Computed values

* antipolar orthorhombic (Pbca) HfO2 with Si on 3.12% of the cation sites and Sn on 3.12% of the cation sites, stress-free, one quasi-random Hf30SiSnO64 cell: r2SCAN+rVV10 effective coordination number of Si 4.7, mean bond length around Si 1.771 Å, effective coordination number of Hf 6.8, mean bond length around Hf 2.132 Å, effective coordination number of Sn 6.7, mean bond length around Sn 2.121 Å
* m-phase Hf0.75Zr0.25O2 (P21/c) with a silicon content of 3.12% of all cations, stress-free, one quasi-random Hf23Zr8SiO64 cell: r2SCAN+rVV10 effective coordination number of Si 4.9, mean bond length around Si 1.789 Å, effective coordination number of Hf 6.6, mean bond length around Hf 2.121 Å, effective coordination number of Zr 6.7, mean bond length around Zr 2.132 Å